formula, space group, system, method, minimum principal value of the onsite force-constant tensor Φ_ii of the iron atom [eV/Å²], on-site IFC of Fe (intermediate axis) [eV/Å²], on-site IFC of Fe (stiffest axis) [eV/Å²]
Ga1 In1 O4 Zn1, R3m, "Fe_In center, ordered structure, charge state +1, 4 unpaired electrons", r²SCAN, 9.9, 18.6, 21.0